First-principles data

* Ta3GaSi (Pmc21): r2SCAN meta-GGA shear modulus 130 GPa, Young's modulus 324 GPa
* chalcopyrite AgInS2 (I-42d): a photodiode's simulation (drift-diffusion, with HSE06's gap and carriers and r2SCAN+rVV10's spectrum) bandwidth-efficiency product 0.00 GHz